DFT results

DFT (PBEsol) gives the (100) facet of SnGe [Pmma] (H-passivated thin film, t = 8.6 Å) an electron affinity χ of 3.81 eV. HSE06+D4 predicts that the (110) facet of SrCaSbI [P4/mmm] (thickness t = 6.6 Å) has an electron affinity χ of 2.77 eV. DFT (PBE) gives the (11-20) facet of CdSnSb2 [R3m] (thickness t = 9.4 Å) an electron affinity χ of 4.43 eV. Measurements on SiO2 (amorphous) find an electron affinity of 0.9 eV (298 K). PBE0@PBE gives the (001) surface of α-cristobalite SiO2 [P41212] (7.1 Å film) an electron affinity χ of 3.48 eV. HSE06@PBE predicts that the (11-20) facet of Ca2NF [R-3m] (thickness t = 3.5 Å) has an electron affinity χ of 1.70 eV. As measured, LiNbO3 (R3c) has an electron affinity of 1.5 eV. optB88-vdW gives the (11-20) surface of ferroelectric LiNbO3 [R3c] (10.3 Å film) an electron affinity χ of 4.05 eV. HSE03 predicts that the (010) facet of SnGeSiN4 [P21/m] (thickness t = 4.7 Å) has an electron affinity χ of 5.55 eV. rev-vdW-DF2 predicts that a two-dimensional crystal of 2H-WTe2 [P63/mmc] (2-layer-thick film) has an electron affinity χ of 3.84 eV. DFT (PBE) predicts that the (11-20) facet of Si3C [P3m1] (thickness t = 3.4 Å) has an electron affinity χ of 4.43 eV. When Y2O3 (Ia-3) is measured, the electron affinity is 1.84 eV. BLYP predicts that the (0001) facet of hexagonal Y2O3 [P-3m1] (thickness t = 17.3 Å) has an electron affinity χ of 1.83 eV. r2SCAN+D3(BJ) predicts that a two-dimensional crystal of CdGeBr6 [R3] (1 monolayer) has an electron affinity χ of 5.38 eV. DFT (PBE) gives the (010) facet of Ir2Se3 [Pbcn] (thickness t = 12.6 Å) an electron affinity χ of 5.00 eV. DFT (PBEsol) predicts that the (11-20) facet of BaAg2S2 [P-3m1] (thickness t = 8.8 Å) has an electron affinity χ of 3.13 eV. DFT (PBE) gives a slab cut parallel to the (11-20) plane of YAlO3 (≈11-Å-thick layer with the outermost O substituted by S, indices in the ordered crystal's lattice basis) an electron affinity χ of 4.16 eV. HSE06@PBE predicts that the (100) facet of Cs2S3 [Cmc21] (thickness t = 11.4 Å) has an electron affinity χ of 2.30 eV. rev-vdW-DF2 gives a two-dimensional crystal of GeSb2S2Te2 [R3m] (2-layer-thick film) (remark: doubtful) an electron affinity χ of 6.17 eV.